Simulation summary

According to r2SCAN+rVV10, C on the In site in In3AlAs4 in P-43m, cubic (ordered alloy) has a r_min(C–As), charge state q = +1 of 2.09 angstrom, an off-center displacement of C (charge state +1) of 0.03 angstrom, a r_min(C–As), charge state q = 0 of 2.13 angstrom and an off-center displacement of C (charge state 0) of 0.01 angstrom.
According to HSE06 hybrid DFT, C in an interstitial position in As2Se3 in C2/m, monoclinic has a r_min(C–As), charge state q = +4 of 1.94 angstrom, a r_min(C–Se), charge state q = +2 of 1.95 angstrom and a r_min(C–Se), charge state q = -2 of 1.90 angstrom.
At the DD-RSH-CAM level, C on the In site in InAs (remark: this charge state isn't settled) shows a r_min(C–As), charge state q = +1 of 2.11 angstrom and an off-center displacement of C (charge state +1) of 0.04 angstrom.